crystal  symmetry  system  functional  remark  result  experiment
MoCu2Al  P4/mmm  -  PET-OMAD-S (machine-learned potential)  doubtful: it relaxed to a cell whose proportions differ from the given one's by over 8%  ΔEf 0.02 eV/atom  -
AlN  F-43m  -  r2SCAN  -  longitudinal sound speed in the polycrystalline material 10.93 km/s; polycrystalline shear wave velocity 6.386 km/s; ΘD (elastic) 965.5 K  AlN (P63mc): longitudinal speed of sound = 11 km/s, Debye temperature = 988 K (300 K); AlN (wurtzite, P63mc): transverse speed of sound = 6333 m/s
LaAu3(0001)  P63/mmc  7.1 Å thick  PET-MAD-S 1.6 (machine-learned potential)  -  surface formation energy 0.98 J m-2  -
Ru3IrO8  C2/m  neutral V_{O} (site 3 of 3), relative to the pure elements, supercell of 24 atoms  PBE  doubtful: it includes the strain energy of another functional's geometry  formation energy 3.54 eV  -
PdNiGe2(100)  Pmn21  8.8 Å thick  PBEsol  -  density of states N(E) averaged over approximately EF ± 0.2 eV 0.490 states/eV per atom  -
pyrite-type NiS2(001)  -  11.0 Å thick  PBEsol  -  density of states N(E) averaged over approximately EF ± 0.2 eV 0.673 states/eV per atom  -
KInGa2  Fm-3m  -  PBEsol  doubtful  density of states N(E) averaged over approximately EF ± 0.4 eV 0.312 states/eV per atom  -
NbTiS4  P-6m2  neutral V_{S} (next to 3 Ti), cell size N_atoms = 24  r2SCAN+D3(BJ)  doubtful: the cells may differ in a second way, such as a distortion that only some of them made, so their differences needn't come from the stated change  maximum change in position of a host atom 0.962 Å  -
zinc-blende InP  -  -  r2SCANh  -  calculated width of the largest electronic gap close to EF 1.675 eV; calculated gap between the highest occupied and lowest unoccupied levels 1.675 eV  band gap = 1.34 eV (zincblende, 300 K)
NbMo  -  (010) thin film, roughly 9 Å in thickness, a {110} face of the cubic parent, outermost molybdenum substituted with tantalum  PBE  -  workfunction 4.67 eV  -
AlSe  C2/m  ultrathin sheet, 5L  r2SCAN+D3(BJ)  -  E_vac − E_VBM 5.08 eV  -
hcp Ag  P63/mmc  neutral V_{Ag}, relative to the pure elements, supercell of 36 atoms  SCC-DFTB (tight binding)  -  formation energy 1.30 eV  Ag (Fm-3m): vacancy formation energy = 1.09 eV (near the melting point, equilibrium measurements)
MoSSe  P3m1  neutral Se vacancy (site 4 of 4), 36-atom cell  PBE+D3(BJ)  -  average nearest-neighbor outward relaxation at the defect site -0.022 Å; maximum change in position of a host atom 0.034 Å  -
CsO  Immm  N_{O}, 1-in-16 replacement  PW91  -  total spin moment per cell 1 Bohr magnetons; maximum spin magnetic moment on a single atom 0.594 Bohr magnetons  -
zinc-blende HgSe  F-43m  -  PET-OMAD-S (machine-learned potential)  -  bulk modulus B 49 GPa  bulk modulus = 53.8 GPa
CdHg2Zn3Se6  Cm  Al_{Zn} (site 2 of 2), with 16.7% aluminum  PBE  -  calculated gap between the highest occupied and lowest unoccupied levels 0.000 eV  -
Ti2CN(010)  Pmmn  6.4 Å thick  PBEsol  -  density of states N(E) averaged over approximately EF ± 0.2 eV 0.297 states/eV per atom  -
TaWMo3  Cm  -  PBEsol  -  cell volume per atom 15.8 A^3/atom  -
GaAl2N3  Cm  Ge_{Al} (site 2 of 4), 1-in-8 replacement  LDA  doubtful: it includes the strain energy of another functional's geometry  substitution energy E_sub 4.61 eV  -
Rb2K3Ba3  Pmma  -  PBE+D3  -  density of states N(E) averaged over approximately EF ± 0.4 eV 1.135 states/eV per atom  -
RuRhCoAl3(010)  Amm2  10.3 Å thick  PBE  -  calculated E_gap 0.00 eV  -
SiTiN2  R-3m  (11-20) surface, 6.9 Å film  SevenNet-l3i5 (machine-learned potential)  -  surface formation energy 2.17 J m-2  -
GaAlNAs  P3m1  -  PBEsol  -  a 3.563 Å; c-axis length 5.996 Å; D_calc 4.675 g/cm^3; avg. NN distance rNN 2.060 Å; minimum distance between any two atoms 1.881 Å  -
zinc-blende CdS(110)  F-43m  12.6 Å thick  PW91  -  calculated smallest direct gap 1.476 eV  bulk CdS (zincblende, F-43m): band gap = 2.4 eV (300 K, direct)
ScAlAs2  R-3m  S substituting for As, 25% S  PBE  -  density of states N(E) averaged over approximately EF ± 0.4 eV 0.376 states/eV per atom  -
TlVO3(010)  Pbcm  5.5 Å thick  AM05  doubtful: it includes the strain energy of another functional's geometry  surface formation energy 0.17 J m-2  -
HfWO4(001)  P21/c  10.2 Å thick  LDA  -  EA 4.17 eV  -
ordered Sc0.4In0.2Al0.4N  Cm  -  PBE  -  avg. distance from Al to its 5 NNs 2.085 Å  -
Pt3SSe5  R3  sheet, 1 layer  LDA  doubtful  E_vac − E_VBM 6.06 eV  -
CrFe2  -  (10-10) thin film, roughly 10 Å in thickness, a {211} face of the cubic parent, outermost iron substituted with ruthenium  PBE  doubtful  net magnetization 0.66 μB per atom  -
ordered Ga0.5Al0.5As  P2/m  neutral As_{Ga}, relative to the pure elements, supercell of 32 atoms  PBEsol  -  formation energy 1.47 eV  -
MgTe  Fm-3m  (110) surface, 16.7 Å film  PBE0@PBE  -  E_vac − E_VBM 5.59 eV  -